C$_{10}$H$_{14}$O$_4$Pt (No. 2)
functional: r2SCAN+D3(BJ)
remark: doubtful
effective mass of electrons: 2.67 m₀